Calculated properties

ordered LaGa0.5Al2.5 (Amm2) was studied in r2SCAN, where its lattice parameter a equals 4.551 Å, its cell length b equals 6.719 Å, its unit-cell parameter c equals 11.66 Å, its crystal density equals 4.493 g/cm3, its mean nearest-neighbour (NN) spacing equals 2.857 Å and its minimum distance between any two atoms equals 2.727 Å. Within LDA+SOC, NpP (Pm-3m) is found to have a mean density of states in a window of roughly ±0.4 eV centred on E_F of 2.370 states/eV per atom, a max. atomic spin moment m_s of 3.049 Bohr magnetons and a largest magnitude of the atomic orbital moment μ_L of 2.337 Bohr magnetons. In experiments on NpP (NaCl type, Fm-3m), the ordered moment is 2.3 μB (for Np, larger of two moments in 3+3- structure). Within r2SCAN, Ti3MoCo2 (Cmmm) is found to have a crystal density of 7.025 g/cm3, a mean nearest-neighbour (NN) spacing of 2.613 Å, a lattice parameter a of 4.310 Å, a cell length b of 12.93 Å, a unit-cell parameter c of 6.063 Å and an average distance between Co and its 8 nearest neighbours of 2.628 Å. ZrSnO4 (I-4m2) was studied in r2SCAN, where its V/N equals 14 A^3/atom. Within HSE06+D3(BJ), an atomically thin sheet of Sn2PtS5Se (Cm) (1L) (remark: doubtful) is found to have an IP of 6.8 eV. A (0001)-oriented slab of Rh2Pd3 (slab thickness ca. 11 Å, Miller indices {111} referred to the underlying cubic lattice) was studied in PBEsol, where its mean density of states in a window of roughly ±0.2 eV centred on E_F equals 2.307 states/eV per atom. Within HSE06, the (11-20) surface of CsYMnBr6 (P312) (14.0 Å film) is found to have an IP of 7.4 eV. Within r2SCAN+SOC, a neutral La interstitial in LaNi3Cu2 (P6/mmm) (36-atom cell) is found to have a mean density of states in a window of roughly ±0.4 eV centred on E_F of 0.551 states/eV per atom.